| compound | space group | theory | V/N [Å³ per atom] |
|---|---|---|---|
| K2NaAlAs2 | Ibam | r2SCAN+rVV10 | 26.6 |